Simulation summary

- Pt4AlSi (P4/mmm): DFT (r2SCAN) minimum over directions of the r2SCAN phonon-limited resistivity ρ at room temperature 2.49 μΩ·cm, r2SCAN electrical resistivity anisotropy ratio (max/min) 1.01, phonon-limited resistivity at 77 K from the Ziman formula (r2SCAN) 0.40 μΩ·cm, phonon-limited temperature coefficient of resistivity α (r2SCAN, 300 K) 0.373 % per K, r2SCAN Drude scattering time τ at room temperature 48.8 fs, intraband plasma energy at the r2SCAN level 6.33 eV